First-principles data

When substitutional tin on an hafnium site in a-Hf₄₁Si₁₁N₄₈ (mean over sites) is calculated with PBEsol on r2SCAN geometries (remark: not checked against measurements; a learned potential made the glass; other atoms move most in some hops; some hops end in hardly any well; some hops differ from the host atom's; sites were chosen for an easy hop of the host's atom), the relative activation energy for vacancy hopping vs Hf (barrier difference less binding) is -1.36 eV.